Calculated properties

According to HSE12, the (001) surface of K2TlBr3 (Immm) (13.9 Å film) has an ionization potential of 5.76 eV.